DFT results

Formula; Symmetry; Case; Functional; Remark; Hole mass (harmonic mean over directions) [m_e]
Sn3Si2GeN8; Cm; at 10 GPa; DFT (PBEsol); -; 0.701
Br6K2Si; I4/m; -; DFT-LDA; doubtful; 1.111